Relaxed structures from a DFT study of a C vacancy near the interface of SiO2 on 4H-SiC(1-100)

They can include metastable forms and reference structures, such as a clean host or a free molecule. Learned potentials proposed many of the starting structures, and made any amorphous part.

A periodic cell (C79H4O69Si112, charge -2), relaxed in HSE06:
264
Lattice="12.3112 0 0 0 10.0772 0 -0.1149 0.7693 25.09" pbc="T T T"
O 9.158 1.357 0.011
Si 7.558 5.173 0.202
Si 4.498 5.272 0.231
C 4.565 7.177 0.229
H 2.995 10.001 0.221
Si 10.684 5.047 0.309
Si 1.42 5.281 0.335
C 10.72 6.932 0.272
C 1.423 7.173 0.261
C 7.572 6.932 0.374
Si 9.088 7.752 0.848
Si 2.978 2.763 1.142
C 9.101 4.403 1.051
C 6.01 4.535 1.088
Si 6.166 7.709 1.131
Si 9.132 2.495 1.171
Si 12.225 2.616 1.19
Si 6.051 2.674 1.192
C 12.25 4.504 1.187
C 2.978 4.659 1.21
Si 3.004 7.742 1.157
Si 12.171 7.722 1.193
C 2.992 9.611 1.246
C 6.265 9.624 1.236
C 12.023 9.603 1.233
C 1.47 2.057 2.046
C 4.495 2.071 2.039
Si 1.392 0.165 2.06
Si 4.598 0.173 2.058
C 7.579 2.088 2.127
C 10.699 2.083 2.129
Si 7.816 0.22 2.187
Si 10.463 0.215 2.191
Si 9.131 5.214 2.815
C 9.191 7.16 2.83
Si 6.068 5.224 2.88
Si 12.226 5.188 2.947
Si 2.997 5.239 2.967
C 3.001 7.126 2.956
C 6.063 7.114 2.952
C 12.239 7.087 2.963
Si 1.46 2.693 3.822
Si 4.526 2.699 3.812
Si 7.618 2.721 3.842
Si 10.686 2.717 3.848
C 4.539 4.588 3.827
C 7.616 4.61 3.797
C 10.666 4.603 3.815
Si 1.458 7.734 3.833
Si 4.551 7.741 3.827
Si 7.645 7.726 3.776
Si 10.683 7.728 3.813
C 1.44 9.623 3.848
C 4.553 9.631 3.847
C 1.46 4.583 3.856
C 7.635 9.609 3.922
C 10.688 9.61 3.926
Si 2.999 0.178 4.702
Si 6.091 0.181 4.723
Si 12.225 0.181 4.738
C 2.993 2.073 4.718
C 6.072 2.08 4.712
C 9.157 2.075 4.748
C 12.232 2.08 4.732
Si 9.162 0.171 4.784
Si 1.461 5.22 5.618
Si 4.548 5.222 5.588
Si 7.631 5.232 5.569
Si 10.688 5.23 5.583
C 1.468 7.114 5.629
C 4.547 7.117 5.619
C 7.647 7.117 5.592
C 10.702 7.114 5.617
Si 2.999 2.701 6.474
Si 6.086 2.704 6.46
Si 9.17 2.705 6.499
Si 12.235 2.706 6.487
C 3.01 4.591 6.509
C 6.089 4.592 6.469
C 9.167 4.593 6.492
C 12.223 4.595 6.505
Si 3.014 7.738 6.498
Si 6.106 7.742 6.469
Si 9.172 7.741 6.495
Si 12.234 7.74 6.502
C 3.003 9.628 6.497
C 6.093 9.63 6.508
C 12.244 9.628 6.526
C 9.177 9.629 6.556
C 4.548 2.076 7.337
C 1.455 2.078 7.372
C 7.625 2.078 7.368
C 10.714 2.087 7.415
Si 1.467 10.261 7.383
Si 4.551 10.257 7.358
Si 7.632 10.261 7.387
Si 10.718 10.265 7.414
Si 6.095 5.225 8.226
Si 3.019 5.222 8.282
Si 9.178 5.229 8.258
Si 12.226 5.226 8.276
C 3.027 7.116 8.293
C 6.119 7.117 8.255
C 9.181 7.12 8.285
C 12.239 7.118 8.301
Si 1.453 2.698 9.127
Si 4.561 2.705 9.076
Si 7.633 2.708 9.12
C 7.626 4.596 9.101
Si 4.596 7.732 9.144
C 4.565 9.616 9.134
Si 10.722 2.714 9.188
C 1.455 4.588 9.155
C 4.58 4.595 9.171
C 10.697 4.605 9.218
Si 1.48 7.743 9.158
Si 7.647 7.748 9.158
Si 10.7 7.748 9.19
C 1.47 9.63 9.172
C 7.65 9.633 9.167
C 10.731 9.638 9.2
C 3.02 2.048 9.915
C 6.079 2.07 9.96
C 9.166 2.079 10.026
Si 3.031 10.228 10.009
Si 6.098 10.264 9.997
C -0.043 2.099 10.122
Si 9.19 10.274 10.054
Si 12.263 10.272 10.096
Si 7.628 5.237 10.837
Si 1.456 5.238 10.911
C 1.493 7.129 10.941
C 4.648 7.117 10.94
Si 4.627 5.223 10.972
Si 10.694 5.259 11.013
C 7.659 7.136 10.952
C 10.688 7.153 11.007
Si 3.011 2.703 11.603
Si 6.047 2.68 11.7
C 3.01 4.591 11.736
Si 9.188 2.687 11.785
C 9.101 4.565 11.775
Si 3.088 7.7 11.771
Si -0.052 7.766 11.813
Si 6.158 7.809 11.846
C 3.054 9.572 11.796
C 6.117 9.682 11.769
Si -0.034 2.755 11.928
C 6.189 4.552 11.853
C 12.243 4.652 11.929
Si 9.153 7.822 11.883
C -0.035 9.63 11.902
C 9.203 9.7 11.852
C 4.495 2.098 12.575
C 7.582 2.127 12.629
Si 4.57 10.286 12.645
C 1.599 2.057 12.663
C 10.712 2.094 12.719
Si 1.559 10.227 12.697
Si 7.628 10.34 12.669
Si 10.747 10.299 12.802
O 8.686 4.946 13.128
O 3.257 6.932 13.229
O 12.223 7.108 13.316
Si 2.971 5.34 13.433
Si 7.148 4.449 13.501
O 6.377 7.529 13.484
O 8.958 7.581 13.522
Si 0.069 5.513 13.604
H 10.639 2.487 13.741
O 2.118 2.531 13.943
O 7.3 2.841 13.869
Si 3.76 2.792 14.104
H 4.608 9.848 14.055
O 1.55 5.249 14.182
O 1.754 9.73 14.232
O 7.596 9.751 14.193
O 3.995 4.417 14.3
Si 7.653 8.126 14.353
O 10.836 9.856 14.386
O 6.669 5.131 14.846
O 11.388 5.107 14.808
O 4.244 2.111 15.459
Si 1.805 9.024 15.681
O 2.83 7.761 15.779
Si 11.225 9.434 15.906
O 7.687 7.88 15.955
O 0.279 8.557 15.97
O 11.074 3.104 16.424
Si 11.374 4.693 16.368
Si 6.163 5.194 16.37
O 5.153 6.46 16.41
O 10.018 8.661 16.613
O 11.533 0.635 16.828
Si 4.077 7.577 16.817
O 2.334 10.124 16.758
Si 4.241 2.876 16.884
O 5.52 3.83 16.948
O 2.989 3.882 17.027
O 4.695 9.091 17.019
O 0.49 4.94 17.128
O 10.174 5.451 17.107
O 7.483 5.282 17.244
Si 8.57 8.367 17.27
Si 11.747 2.066 17.466
O 0.993 2.441 17.679
Si 3.662 10.187 17.699
Si 1.59 3.943 17.812
O 4.227 1.617 17.902
Si 8.846 5.534 18.028
O 7.931 9.658 18.049
O 3.458 7.151 18.246
O 8.729 7.141 18.347
O 11.103 2.244 18.922
O 8.938 4.372 19.156
O 3.328 9.627 19.176
O 1.933 4.342 19.33
Si 3.623 8.075 19.576
Si 8.239 10.226 19.584
O 9.829 9.851 19.652
O 8.045 1.804 19.822
O 0.091 8.483 19.899
O 5.142 7.946 20.054
Si 8.652 3.287 20.369
Si 11.39 2.259 20.525
Si 11.151 9.394 20.489
O 2.525 7.571 20.606
O 7.286 9.356 20.592
Si 1.31 4.467 20.825
O 0.573 5.916 20.879
Si 0.942 7.504 20.93
O 11.77 0.747 20.966
O 0.251 3.259 20.969
O 10.015 2.844 21.122
Si 6.291 8.169 21.174
O 7.001 6.725 21.345
O 7.872 4.232 21.447
O 10.579 8.324 21.499
O 2.48 4.235 21.94
Si 7.831 5.668 22.269
O 0.75 8.044 22.418
O 9.235 6.452 22.523
O 5.507 8.47 22.544
Si 9.812 7.946 22.838
O 2.947 8.965 23.202
O 8.787 9.093 23.21
Si 2.725 4.544 23.521
O 7.454 0.868 23.748
O 7.256 5.352 23.737
Si 1.398 8.813 23.676
Si 4.479 8.936 23.706
O 4.064 5.443 23.795
O 0.786 10.325 23.804
O 10.52 10.79 23.756
O 1.42 5.435 23.911
O 4.848 10.512 23.917
H 10.719 5.312 24.025
O 10.974 7.923 23.981
Si 8.957 10.472 24.288
Si 11.871 0.996 24.593
Si 6.143 1.105 24.632
O 2.809 3.279 24.574
O 12.115 2.616 24.807
O 5.907 2.711 24.816

A periodic cell (C79H4O69Si112, charge -1, net moment 1 μB), relaxed in HSE06:
264
Lattice="12.3112 0 0 0 10.0772 0 -0.1149 0.7693 25.09" pbc="T T T"
Si 7.632 5.183 0.217
Si 4.522 5.287 0.187
C 7.771 7.079 0.236
C 4.591 7.2 0.159
H 3.012 10.021 0.198
Si 1.464 5.282 0.343
C 1.471 7.171 0.279
Si 10.739 5.145 0.387
C 10.744 7.027 0.41
Si 3.017 2.774 1.135
C 6.068 4.588 1.062
Si 3.049 7.758 1.147
Si 6.176 7.788 1.051
C 6.171 9.661 1.126
Si 12.263 2.613 1.181
Si 6.091 2.7 1.157
Si 9.17 2.726 1.23
C 12.292 4.51 1.195
C 9.154 4.562 1.167
C 3.029 4.669 1.196
Si 12.267 7.742 1.238
C 3.033 9.624 1.222
Si 9.241 7.804 1.298
C 12.21 9.607 1.287
Si 7.86 0.208 1.83
Si 4.613 0.194 2.017
C 1.518 2.071 2.038
C 4.543 2.097 2.014
Si 1.486 0.179 2.073
C 7.624 2.119 2.067
C 10.718 2.053 2.082
Si 10.638 0.101 2.177
Si 6.121 5.218 2.878
Si 9.191 5.195 2.947
C 3.063 7.127 2.933
C 6.162 7.117 2.853
Si 3.051 5.24 2.958
Si 12.284 5.175 2.967
C 9.236 7.056 3.014
C 12.294 7.073 2.985
C 7.739 9.624 3.731
Si 1.515 2.689 3.819
Si 4.578 2.7 3.797
Si 7.654 2.694 3.816
Si 10.742 2.674 3.834
C 4.594 4.593 3.81
C 7.646 4.583 3.815
C 10.738 4.559 3.839
Si 1.524 7.732 3.841
Si 4.623 7.745 3.779
Si 7.692 7.742 3.792
C 1.521 9.619 3.848
C 4.617 9.631 3.798
C 1.52 4.579 3.854
Si 10.759 7.709 3.878
C 10.773 9.59 3.94
Si 6.181 0.176 4.634
Si -0.007 0.166 4.747
Si 3.073 0.172 4.696
Si 9.214 0.163 4.719
C -0.022 2.061 4.717
C 3.052 2.069 4.702
C 6.12 2.067 4.684
C 9.201 2.062 4.72
Si 1.514 5.212 5.621
Si 4.599 5.219 5.58
Si 7.667 5.223 5.58
Si 10.746 5.205 5.605
C 1.525 7.106 5.625
C 4.611 7.115 5.573
C 7.678 7.117 5.587
C 10.763 7.091 5.645
Si 6.135 2.691 6.444
C 6.161 9.627 6.441
Si -0.027 2.691 6.48
Si 3.052 2.693 6.465
Si 9.214 2.692 6.481
C 3.063 4.585 6.498
C 6.129 4.582 6.463
C 9.209 4.582 6.486
C 12.279 4.58 6.507
Si -0.017 7.729 6.516
Si 3.074 7.731 6.48
Si 6.15 7.74 6.459
Si 9.215 7.733 6.49
C -0.007 9.616 6.524
C 3.066 9.62 6.48
C 9.22 9.62 6.505
C 4.6 2.068 7.319
C 7.671 2.069 7.349
Si 4.615 10.25 7.327
C 1.508 2.067 7.357
C 10.757 2.076 7.394
Si 1.527 10.25 7.377
Si 7.683 10.252 7.356
Si 10.761 10.253 7.388
Si 6.131 5.217 8.223
C 6.155 7.11 8.238
Si 3.063 5.213 8.277
Si 9.216 5.218 8.256
Si 12.27 5.214 8.281
C -0.025 7.105 8.301
C 3.074 7.107 8.272
C 9.218 7.111 8.272
Si 1.497 2.687 9.118
Si 4.604 2.695 9.066
Si 7.672 2.699 9.108
C 1.499 4.577 9.149
C 7.663 4.587 9.093
Si 4.635 7.724 9.132
Si 7.683 7.74 9.144
C 4.614 9.608 9.105
C 7.689 9.625 9.137
Si 10.76 2.702 9.175
C 4.618 4.585 9.162
C 10.734 4.595 9.211
Si 1.526 7.732 9.152
Si 10.739 7.738 9.181
C 1.517 9.619 9.159
C 10.766 9.627 9.174
C 3.064 2.037 9.902
C 6.119 2.062 9.948
C 9.203 2.071 10.013
Si 3.078 10.217 9.995
Si 6.141 10.256 9.978
Si 9.225 10.266 10.034
C -0.005 2.087 10.101
Si -0.012 10.26 10.075
Si 7.656 5.227 10.833
Si 1.49 5.226 10.909
C 1.528 7.116 10.932
C 4.677 7.106 10.923
C 7.688 7.127 10.933
Si 4.657 5.212 10.966
Si 10.722 5.248 11.011
C 10.717 7.142 10.993
Si 3.045 2.691 11.594
Si 6.077 2.67 11.694
C 3.042 4.579 11.732
C 6.148 9.674 11.748
Si 9.217 2.68 11.778
C 6.214 4.542 11.844
C 9.125 4.559 11.777
Si 3.122 7.687 11.765
Si -0.022 7.752 11.802
Si 6.185 7.8 11.822
C 3.089 9.56 11.783
C 9.229 9.69 11.828
Si -0.004 2.743 11.91
C -0.039 4.639 11.922
Si 9.18 7.814 11.867
C -0.01 9.617 11.877
C 1.624 2.043 12.639
C 4.524 2.086 12.576
C 7.611 2.119 12.622
Si 4.603 10.274 12.635
C 10.743 2.081 12.701
Si 1.581 10.215 12.672
Si 7.657 10.33 12.653
Si 10.769 10.287 12.778
O 8.699 4.937 13.13
O 3.292 6.915 13.22
O 12.244 7.093 13.305
Si 2.994 5.326 13.431
Si 7.158 4.44 13.502
O 6.392 7.509 13.456
O 8.975 7.569 13.502
Si 0.088 5.498 13.605
H 10.675 2.471 13.725
O 2.131 2.516 13.922
O 7.322 2.83 13.861
H 4.644 9.828 14.042
Si 3.769 2.773 14.104
O 1.57 5.24 14.178
O 1.737 9.712 14.207
O 7.616 9.734 14.172
O 4.003 4.397 14.309
Si 7.662 8.109 14.325
O 10.824 9.833 14.357
O 6.633 5.113 14.839
O 11.401 5.09 14.808
O 4.203 2.087 15.475
O 2.792 7.747 15.744
Si 1.766 9.008 15.654
O 7.66 7.85 15.923
Si 11.189 9.429 15.886
O 0.239 8.542 15.956
Si 11.345 4.692 16.373
Si 6.109 5.168 16.362
O 11.023 3.11 16.464
O 5.074 6.415 16.452
O 9.959 8.704 16.61
O 2.294 10.108 16.732
O 11.522 0.638 16.784
Si 3.986 7.532 16.831
Si 4.203 2.844 16.905
O 5.487 3.796 16.95
O 2.956 3.852 17.092
O 0.458 4.934 17.144
O 10.135 5.463 17.094
O 4.628 9.029 17.084
O 7.432 5.283 17.229
Si 8.507 8.376 17.242
Si 11.697 2.045 17.476
O 0.933 2.434 17.724
Si 3.597 10.156 17.706
Si 1.54 3.931 17.845
O 4.191 1.574 17.914
Si 8.796 5.545 18
O 7.784 9.655 17.982
O 3.252 7.12 18.219
O 8.672 7.152 18.326
O 11.029 2.138 18.932
O 8.866 4.378 19.136
O 3.187 9.613 19.174
O 1.83 4.338 19.376
Si 8.002 10.225 19.527
Si 3.326 8.037 19.558
O 9.567 9.803 19.672
O 7.878 1.813 19.795
O 4.805 7.794 20.142
Si 8.54 3.285 20.325
O 11.692 8.208 20.375
Si 11.268 2.195 20.535
O 2.07 7.655 20.467
O 6.98 9.345 20.481
Si 10.66 9.409 20.792
Si 1.209 4.364 20.871
O 0.191 3.116 20.993
O 0.394 5.763 21.018
O 11.508 0.689 21.077
O 9.898 2.842 21.087
Si 0.604 7.37 21.08
Si 6.071 8.107 21.096
O 6.896 6.723 21.29
O 7.775 4.239 21.425
O 2.42 4.17 21.956
O 9.696 9.022 22.011
Si 7.789 5.692 22.192
O 9.218 6.486 22.36
O 5.402 8.409 22.524
O 0.611 7.862 22.597
Si 9.372 7.93 23.127
O 2.841 9.028 23.176
Si 2.726 4.517 23.514
Si 4.393 8.97 23.64
O 7.515 0.999 23.729
O 7.318 5.486 23.734
Si 1.315 8.79 23.699
O 0.542 10.24 23.726
O 4.847 10.542 23.743
O 4.076 5.422 23.767
O 1.44 5.423 23.926
O 8.003 8.272 23.961
H 10.664 5.493 24.066
O 10.657 8.095 24.095
O 10.241 0.775 24.285
Si 6.084 1.145 24.533
O 2.831 3.264 24.575
Si 11.823 0.979 24.693
Si 8.767 1.35 24.746
O 12.133 2.594 24.799
O 5.887 2.752 24.764
O 9.018 2.981 24.761

A periodic cell (C79H4O69Si112, charge -1, net moment 1 μB), relaxed in HSE06:
264
Lattice="12.3112 0 0 0 10.0772 0 -0.1149 0.7693 25.09" pbc="T T T"
O 9.142 1.322 0.023
Si 7.567 5.11 0.195
Si 4.495 5.269 0.227
C 4.574 7.181 0.218
H 2.991 10.003 0.217
Si 10.695 5.038 0.312
Si 1.426 5.275 0.329
C 10.737 6.924 0.281
C 1.433 7.168 0.255
C 7.593 6.926 0.46
Si 9.153 7.79 0.888
Si 2.977 2.76 1.133
C 9.103 4.394 1.053
C 6.021 4.538 1.089
Si 9.132 2.473 1.184
Si 12.227 2.605 1.183
Si 6.053 2.666 1.199
C 12.255 4.495 1.183
C 2.983 4.657 1.207
Si 3.003 7.743 1.155
Si 6.113 7.744 1.168
Si 12.19 7.716 1.199
C 2.992 9.61 1.241
C 6.265 9.633 1.229
C 12.024 9.594 1.231
C 1.472 2.053 2.037
C 4.497 2.074 2.034
Si 1.393 0.161 2.06
Si 4.588 0.18 2.061
C 7.578 2.085 2.132
C 10.7 2.078 2.127
Si 7.816 0.219 2.202
Si 10.476 0.211 2.202
Si 9.139 5.192 2.835
C 9.181 7.146 2.82
Si 6.067 5.207 2.897
Si 12.233 5.179 2.947
C 3.006 7.122 2.949
C 6.074 7.104 2.947
Si 2.998 5.234 2.967
C 12.244 7.079 2.961
Si 1.461 2.687 3.82
Si 4.525 2.693 3.816
C 4.54 4.583 3.826
C 7.619 4.603 3.802
C 10.671 4.594 3.813
Si 1.461 7.729 3.837
Si 4.548 7.739 3.83
Si 7.647 7.724 3.793
Si 10.689 7.721 3.813
C 1.442 9.618 3.844
C 4.555 9.627 3.841
Si 7.618 2.713 3.854
Si 10.689 2.707 3.853
C 1.463 4.577 3.853
C 7.635 9.602 3.925
C 10.688 9.601 3.927
Si 2.999 0.173 4.706
Si 6.09 0.177 4.732
Si 12.229 0.174 4.744
C 2.994 2.067 4.714
C 6.072 2.074 4.712
C 9.159 2.069 4.748
C 12.234 2.074 4.728
Si 9.164 0.165 4.793
Si 1.463 5.214 5.62
Si 4.549 5.217 5.594
Si 7.633 5.225 5.582
Si 10.691 5.223 5.588
C 1.471 7.109 5.625
C 4.552 7.112 5.612
C 7.648 7.111 5.592
C 10.699 7.108 5.607
Si 3 2.696 6.477
Si 6.087 2.698 6.467
Si 9.173 2.699 6.506
Si 12.236 2.7 6.49
C 3.012 4.586 6.506
C 6.09 4.587 6.469
C 9.169 4.587 6.492
C 12.224 4.59 6.501
Si 3.016 7.733 6.5
Si 6.106 7.738 6.475
Si 9.174 7.737 6.5
Si 12.235 7.735 6.502
C 3.005 9.623 6.494
C 6.093 9.625 6.508
C 12.245 9.623 6.523
C 9.178 9.623 6.556
C 4.549 2.072 7.336
C 1.457 2.074 7.369
C 7.626 2.074 7.367
C 10.716 2.082 7.413
Si 1.469 10.256 7.386
Si 4.551 10.253 7.363
Si 7.633 10.257 7.393
Si 10.72 10.26 7.419
Si 6.095 5.221 8.232
Si 3.021 5.218 8.284
Si 9.179 5.224 8.264
Si 12.227 5.222 8.279
C 3.029 7.112 8.288
C 6.12 7.112 8.253
C 9.182 7.115 8.283
C 12.239 7.114 8.295
Si 1.454 2.694 9.129
Si 4.561 2.701 9.08
Si 7.634 2.704 9.124
C 7.627 4.592 9.1
Si 4.596 7.729 9.147
C 4.565 9.612 9.133
Si 10.724 2.71 9.191
C 1.456 4.585 9.152
C 4.581 4.591 9.169
C 10.699 4.602 9.216
Si 1.481 7.74 9.157
Si 7.648 7.745 9.161
Si 10.702 7.745 9.193
C 1.471 9.626 9.169
C 7.651 9.629 9.167
C 10.732 9.634 9.199
C 3.021 2.044 9.914
C 6.08 2.067 9.959
C 9.167 2.076 10.025
Si 3.031 10.225 10.012
Si 6.099 10.261 10
C -0.041 2.097 10.12
Si -0.047 10.27 10.098
Si 9.191 10.271 10.057
Si 7.628 5.234 10.84
Si 1.457 5.236 10.912
C 1.494 7.126 10.935
C 4.648 7.114 10.939
Si 4.628 5.22 10.975
Si 10.696 5.256 11.015
C 7.66 7.133 10.951
C 10.689 7.15 11.005
Si 3.012 2.7 11.604
Si 6.048 2.678 11.703
C 3.011 4.589 11.735
Si 9.189 2.685 11.787
C 9.103 4.563 11.773
Si 3.088 7.697 11.771
Si -0.05 7.766 11.811
Si 6.158 7.806 11.846
C 3.054 9.569 11.795
C 6.117 9.68 11.769
Si -0.032 2.754 11.93
C 6.189 4.55 11.852
C 12.245 4.65 11.927
Si 9.154 7.82 11.885
C -0.035 9.629 11.899
C 9.204 9.698 11.852
C 4.496 2.095 12.574
C 7.584 2.126 12.629
Si 4.571 10.283 12.647
C 1.6 2.054 12.664
C 10.714 2.092 12.717
Si 1.559 10.224 12.698
Si 7.629 10.338 12.671
Si 10.748 10.298 12.803
O 8.687 4.945 13.125
O 3.256 6.93 13.228
O 12.229 7.11 13.312
Si 2.971 5.338 13.434
Si 7.15 4.448 13.503
O 6.377 7.525 13.482
O 8.957 7.579 13.521
Si 0.072 5.515 13.604
H 10.641 2.485 13.74
O 2.121 2.529 13.942
O 7.301 2.839 13.867
Si 3.762 2.79 14.104
H 4.607 9.844 14.055
O 1.55 5.245 14.182
O 1.751 9.722 14.229
O 7.596 9.748 14.192
O 3.999 4.415 14.296
Si 7.652 8.123 14.353
O 10.836 9.86 14.386
O 6.675 5.134 14.847
O 11.383 5.119 14.802
O 4.249 2.111 15.458
Si 1.799 9.025 15.682
O 2.822 7.761 15.791
Si 11.22 9.443 15.908
O 7.681 7.88 15.955
O 0.272 8.563 15.977
O 11.074 3.113 16.409
Si 11.371 4.703 16.36
Si 6.16 5.201 16.369
O 5.15 6.467 16.404
O 10.006 8.678 16.614
O 11.528 0.643 16.834
Si 4.077 7.582 16.818
O 2.329 10.133 16.75
Si 4.241 2.883 16.88
O 5.519 3.837 16.949
O 2.987 3.889 17.014
O 4.69 9.099 17.02
O 0.486 4.949 17.124
O 10.169 5.458 17.103
O 7.476 5.293 17.25
Si 8.561 8.376 17.266
Si 11.744 2.08 17.454
O 0.99 2.449 17.676
Si 3.656 10.199 17.69
Si 1.589 3.951 17.799
O 4.223 1.627 17.901
Si 8.843 5.549 18.021
O 7.906 9.662 18.049
O 3.476 7.155 18.258
O 8.727 7.154 18.349
O 11.095 2.28 18.909
O 8.936 4.396 19.163
O 3.315 9.643 19.169
O 1.937 4.352 19.318
Si 3.615 8.096 19.573
O 9.826 9.88 19.618
Si 8.234 10.247 19.567
O 8.04 1.822 19.816
O 0.034 8.464 19.918
O 5.127 7.987 20.087
Si 8.656 3.299 20.357
Si 11.392 2.284 20.506
Si 11.132 9.432 20.48
O 2.508 7.597 20.6
O 7.301 9.385 20.612
Si 1.317 4.472 20.809
O 11.778 0.773 20.943
O 0.574 5.917 20.878
Si 0.93 7.505 20.922
O 0.254 3.273 20.969
O 10.015 2.855 21.12
Si 6.301 8.197 21.173
O 7.026 6.756 21.326
O 7.877 4.242 21.454
O 10.504 8.468 21.557
O 2.49 4.242 21.929
Si 7.856 5.691 22.229
O 0.731 8.037 22.416
O 9.272 6.447 22.501
O 5.549 8.47 22.579
Si 9.817 7.941 22.872
O 2.943 8.958 23.191
O 8.724 8.967 23.406
Si 2.729 4.542 23.507
O 7.452 0.844 23.742
O 7.26 5.437 23.714
Si 1.391 8.806 23.664
Si 4.473 8.947 23.691
O 4.071 5.443 23.794
O 0.775 10.316 23.797
O 10.496 10.742 23.767
O 1.426 5.432 23.906
O 4.838 10.523 23.912
H 10.711 5.306 24.026
O 11 7.906 23.994
Si 8.944 10.482 24.328
Si 11.861 0.979 24.588
Si 6.138 1.113 24.619
O 2.815 3.279 24.567
O 12.089 2.601 24.799
O 5.93 2.72 24.811
